DFT results

According to DFT (r2SCAN), ZnTe (F-43m) with I on 1.56% of the Te sites (2.8×10²⁰ cm⁻³) (periodic array of neutral dopants, at the undoped r2SCAN+rVV10 lattice, no spin-orbit coupling) (remark: the same calculation in HSE06 missed its lab check) has a calculated doping-induced change in the separation of the host-like conduction and valence band edges of -0.014 eV.
According to LAK on r2SCAN geometries, germanium (space group Fd-3m) substitutionally doped with selenium to 6.8×10²⁰ atoms/cm³ (1.56 atomic percent) (neutral dopants on a regular lattice, r2SCAN cell of the dopant-free crystal, SOC off, L valley used for the CBM) (remark: not checked against measurements; its carriers are neither clearly free nor bound) has a calculated doping-induced change in the separation of the host-like conduction and valence band edges of -0.023 eV.
According to DFT (r2SCAN), GaSb (F-43m) with Sn on 3.12% of the Ga sites (5.5×10²⁰ cm⁻³) (periodic array of neutral dopants, at the undoped r2SCAN+rVV10 lattice, no spin-orbit coupling) (remark: the same calculation in HSE06 missed its lab check) has a calculated doping-induced change in the separation of the host-like conduction and valence band edges of -0.006 eV.
At the TASK on r2SCAN geometries level, GaAlAs₂ (P-4m2) at a substitutional Be doping level of 1.4×10²¹/cm³ (12.5% of Al positions) (atomically ordered alloy, neutral dopants on a regular lattice, r2SCAN cell of the dopant-free crystal, SOC off) (remark: the same calculation in HSE06 missed its lab check) shows a calculated doping-induced change in the separation of the host-like conduction and valence band edges of -0.065 eV.
According to TASK on r2SCAN+rVV10 geometries, selenium-doped 2H-WS₂ (P63/mmc) at a doping concentration of 2.3×10²¹ cm⁻³ (6.25% of S sites) (layered bulk, periodic dopants (q = 0), undoped r2SCAN+rVV10 cell, w/o SOC) (remark: the same calculation in HSE06 missed its lab check) has a calculated doping-induced change in the separation of the host-like conduction and valence band edges of -0.030 eV.
At the LAK on r2SCAN geometries level, MgZnO₂ (Pmc2₁) with 6.25% Al substitution for Zn (1.3×10²¹ cm⁻³) (atomically ordered alloy, neutral dopants on a regular lattice, r2SCAN cell of the dopant-free crystal, SOC off) (remark: the same calculation in HSE06 missed its lab check) shows a calculated doping-induced change in the separation of the host-like conduction and valence band edges of -0.009 eV.
According to LAK on r2SCAN geometries, Zn₂SnO₄ (P₄₁₂₂) with 25% of the Sn sites occupied by Zr (3.1×10²¹ cm⁻³) (neutral dopants arranged periodically, fixed undoped r2SCAN cell, without spin-orbit interaction) (remark: the same calculation in HSE06 missed its lab check) has a calculated doping-induced change in the separation of the host-like conduction and valence band edges of 0.337 eV.
At the TASK on r2SCAN geometries level, InAlP₂ (P-4m2) with 3.12% of the P sites occupied by O (6.8×10²⁰ cm⁻³) (atomically ordered alloy, neutral dopants on a regular lattice, r2SCAN cell of the dopant-free crystal, SOC off) (remark: not checked against measurements; other states lie between the host-like edges; the band edge that is followed isn't the host's outermost in this method) shows a calculated doping-induced change in the separation of the host-like conduction and valence band edges of 0.141 eV.
At the DFT (r2SCAN) level, Te-doped BP (F-43m, 3.12% of P sites substituted, 1.3×10²¹ cm⁻³) (neutral dopants arranged periodically, fixed undoped r2SCAN cell, without spin-orbit interaction) (remark: the same calculation in HSE06 missed its lab check) shows a calculated doping-induced change in the separation of the host-like conduction and valence band edges of -0.050 eV.
At the TASK on r2SCAN geometries level, GaAlAs₂:Si (P-4m2, [Si] = 3.4×10²⁰ cm⁻³, 3.12% of Al sites) (atomically ordered alloy, neutral dopants on a regular lattice, r2SCAN cell of the dopant-free crystal, SOC off) (remark: the same calculation in HSE06 missed its lab check) shows a calculated doping-induced change in the separation of the host-like conduction and valence band edges of -0.026 eV.
According to LAK on r2SCAN geometries, cubic ZnS (F-43m) with a 1.56% I fraction on the S sublattice (4.0×10²⁰ cm⁻³) (neutral dopants arranged periodically, fixed undoped r2SCAN cell, without spin-orbit interaction) (remark: the same calculation in HSE06 missed its lab check) has a calculated doping-induced change in the separation of the host-like conduction and valence band edges of -0.001 eV.
According to LAK on r2SCAN geometries, GaAlAs₂:Te (P-4m2, [Te] = 3.4×10²⁰ cm⁻³, 1.56% of As sites) (atomically ordered alloy, neutral dopants on a regular lattice, r2SCAN cell of the dopant-free crystal, SOC off) (remark: the same calculation in HSE06 missed its lab check) has a calculated doping-induced change in the separation of the host-like conduction and valence band edges of -0.004 eV.
According to TASK on r2SCAN geometries, Si₃Ge:Sb (P-4m2, [Sb] = 3.8×10²⁰ cm⁻³, 1.04% of Si sites) (ordered alloy, charge-neutral dopants repeated periodically, Si_2Ge_2-coordinated site, cell at the pristine-host r2SCAN lattice, site symmetry mm2 (C2v), spin-orbit omitted) (remark: the same calculation in HSE06 missed its lab check; another form is close in energy, and other methods may prefer it) has a calculated doping-induced change in the separation of the host-like conduction and valence band edges of -0.030 eV.
According to r2SCAN on r2SCAN+rVV10 geometries, 2H-MoS₂ (space group P63/mmc) with Sb replacing 1% of the S atoms (3.7×10²⁰ cm⁻³) (layered bulk, periodic dopants (q = 0), undoped r2SCAN+rVV10 cell, w/o SOC) (remark: the same calculation in HSE06 missed its lab check) has a calculated doping-induced change in the separation of the host-like conduction and valence band edges of -0.037 eV.
According to r2SCAN on r2SCAN+rVV10 geometries, 2H-MoS₂ (space group P63/mmc) with Br replacing 1% of the S atoms (3.7×10²⁰ cm⁻³) (bulk, supercell with neutral dopants, fixed undoped r2SCAN+rVV10 lattice, Wyckoff site symmetry m, spin-orbit coupling omitted) (remark: not checked against measurements; another form is close in energy, and other methods may prefer it; other states lie between the host-like edges) has a calculated doping-induced change in the separation of the host-like conduction and valence band edges of -0.014 eV.
According to TASK on r2SCAN geometries, MgZnO2 (Pmc21) with Ce on 6.25% of the Zn sites (1.3×10²¹ cm⁻³) (ordered alloy, periodic array of neutral dopants, at the undoped r2SCAN lattice, no spin-orbit coupling) (remark: the same calculation in HSE06 missed its lab check) has a calculated doping-induced change in the separation of the host-like conduction and valence band edges of 0.008 eV.